Calculated properties

We ran DFT-LDA on Na2SiMoN4 (I-4) (remark: doubtful: it includes the strain energy of another functional's geometry) and found that its formation energy is -0.89 eV per atom.
When Ti2MoPd (P4/mmm) is calculated with EAM (force field), the bulk modulus is 158 GPa.
We ran r²SCAN+rVV10 on monoclinic NbSTe (Cm, #8) and found that its density is 5.867 g/cm³, its mean distance to the nearest neighbour is 2.571 Å, its lattice constant a is 27.29 Å, its lattice constant b is 3.507 Å, its lattice constant c is 6.076 Å and its β of the conventional cell is 100.5 °.
We ran r2SCAN meta-GGA on tetragonal ScTiN2 (P4/mmm, #123) and found that its density of states within about 0.2 eV of the Fermi level is 0.282 states/eV per atom and its mean Fermi velocity is 6.550 10⁵ m/s.
When trigonal Mo2Ru (P-3m1, #164) is calculated with rVV10 (remark: doubtful: it includes the strain energy of another functional's geometry), the formation energy is 0.20 eV per atom.
When PdNb2S6 (C2/m) (+2.4% biaxial strain in the (010) plane, other dimensions held) is calculated with BEEF-vdW, the density of states within about 0.2 eV of the Fermi level is 0.167 states/eV per atom.
We ran r2SCAN meta-GGA on double perovskite Sr2CrNbO6 (spin-polarized, FM) and found that its largest spin moment on one atom is 2.749 μB.
When rhombohedral Hf2Nb2WC5 (R3m, #160) (ε_biax = +1.6% in the (0001) plane) is calculated with DFT (PBEsol), the volume is 11.5 Å³ per atom.